{"compound": "Zn diffusion along the Σ3 (112)[1-10] symmetric tilt grain boundary in fcc Rh", "method": "r2SCAN", "remark": "this method missed its lab check; may depend on the cell's width", "migration energy of the Zn interstitial or interstitialcy along [111̄] [eV]": 1.28}